compound	symmetry	theory	result
Mo3NaFr2F12	R-3m, #166	DFT-HSE06	computed least direct gap 3.76 eV
C4H14MoN2S4	P-1	DFT-HSE06	computed band gap 2.86 eV
CuAsCl	R-3m, #166	r²SCAN+rVV10 shifted to the HSE06 gap	computed onset above band gap 0.26 eV; onset of direct absorption at 10 per μm 1.66 eV; direct absorption at 589 nm 18 per μm; efficiency of an ideal solar cell 0.5 μm thick by direct absorption 22.3 %
NbV5Mo2	I4/mmm	DFT-r2SCAN	mean Bader charge (Nb) -0.05 e; mean Bader charge (V) 0.37 e; mean Bader charge (Mo) -0.90 e